Calculated properties

* beta-tin (I4$_{1}$/amd), -2.4% uniaxial strain along [100]: HSE12s DOS within ~0.2 eV of E$_{F}$ 0.402 states/eV per atom, average electron speed at the Fermi level 14.46 10⁵ m/s, tension-positive uniaxial stress -1.380 GPa
* orthorhombic SrAgO$_{2}$ (Cmmm): WC DOS within ~0.2 eV of E$_{F}$ 0.181 states/eV per atom
* orthorhombic Ga$_{5}$NAs$_{4}$ (Imm2): optB86b-vdW DOS within ~0.2 eV of E$_{F}$ 0.021 states/eV per atom
* rhombohedral VTi$_{2}$Se$_{6}$ (R$\bar{3}$), on the lattice of SnTi2Se6: HSE06+D3(BJ) DOS within ~0.2 eV of E$_{F}$ 0.150 states/eV per atom, spin polarization ratio near the Fermi energy 80.61 %, maximum local spin moment 1.227 Bohr magnetons